First-principles data

| Crystal | System | Functional | Remark | Result |
|---|---|---|---|---|
| pristine (110) face of RuAl | ordered monolayer of the amine C8H19N (R-NH2 → RNH2*, R = octyl) | optB88-vdW on rev-vdW-DF2 geometries | not checked against measurements; r2SCAN+rVV10's magnetism here may be an artefact; a small difference, which magnifies errors | differential reaction energy per molecule from 3.19 to 3.99 molecules/nm² (negative = favorable) -1.7 eV; differential reaction energy per molecule from 3.99 to 5.32 molecules/nm² (negative = favorable) -1.4 eV |
| clean Rh(111) single-crystal surface | ordered monolayer of the carboxylic acid C7H6O2 (R-COOH → RCOO* + ½ H2, R = phenyl) | rev-vdW-DF2 | not checked against measurements; a small difference, which magnifies errors | differential reaction energy per molecule from 3.22 to 4.02 molecules/nm² (negative = favorable) -1.6 eV; differential reaction energy per molecule from 4.02 to 4.60 molecules/nm² (negative = favorable) -1.0 eV |
| clean Al(111) single-crystal surface | ordered monolayer of the alkyne C6H10 (R-C≡CH → RCC* + ½ H2, R = butyl) | optB88-vdW on rev-vdW-DF2 geometries | not checked against measurements; a thicker slab binds a little more weakly; a small difference, which magnifies errors | differential reaction energy per molecule from 3.63 to 4.15 molecules/nm² (negative = favorable) -1.2 eV; differential reaction energy per molecule from 4.15 to 4.84 molecules/nm² (negative = favorable) -0.5 eV |
| pristine (110) face of RuO$_2$ | ordered monolayer of the amine C4H11N (R-NH2 → RNH2*, R = butyl) | rev-vdW-DF2 | not checked against measurements; r2SCAN+rVV10's magnetism here may be an artefact; a small difference, which magnifies errors; at one density or more, without spin, though the layer may be magnetic | differential reaction energy per molecule from 2.55 to 3.40 molecules/nm² (negative = favorable) -1.4 eV; differential reaction energy per molecule from 3.40 to 5.10 molecules/nm² (negative = favorable) -0.7 eV |